Within HSE06 hybrid DFT, Crᵢ in diamond cubic silicon in Fd3̄m, cubic (charge +1, spin 5/2, about Td symmetry, nucleus: Cr with 10 Si at 2.47 to 2.76 Å, part of the defect and with the most spin) (remark: not checked against measurements) is found to have a ⁵³Cr quadrupole coupling constant of 0.00 MHz. cation-deficient wurtzite Zn₀.₆₇Mg₀.₃₃O with 2.08% of cation sites vacant to compensate Hf on 2.08% of cation sites (zero external stress, random alloy modelled by one Zn₃₀Mg₁₆HfO₄₈ SQS) was studied in r2SCAN meta-GGA (remark: not checked against measurements), where its piezoelectrically stiffened longitudinal sound velocity along the c axis equals 6.14 km/s. An In atom (bonded to 5 O and 1 H; to 6 O without the defect; 1.83 Å from the defect) at an O vacancy holding one H (charge -1; as H on metal; the missing O was bonded to 1 In, 1 Ga and 2 Zn; nearest metals Zn at 1.9 Å, Ga at 1.9 Å, In at 2.2 Å, Zn at 2.3 Å and Zn at 3.4 Å) in a-InGaZnO (In:Ga:Zn = 5:1:6) was studied in HSE06 on r2SCAN geometries (remark: such values missed their lab check, which had only other elements; a learned potential made the glass; it may ionize in a larger cell; metals trap two of the electrons, and in HSE06 such forms are almost never as stable as charge +1; the sign means little, as η is near 1), where its C_Q(¹¹⁵In) equals -140 MHz. cyclo[C(CHCH3)CHCHCHCH] adsorbed on Ir(111) precovered with 5.8 O per nm² (1.03 nm² cell) was studied in rev-vdW-DF2 (remark: this method missed its lab check on clean surfaces), where its adsorption energy E_ads (negative = bound) equals -3.17 eV and its change in adsorption energy relative to the clean surface (positive = weaker binding) equals 0.51 eV.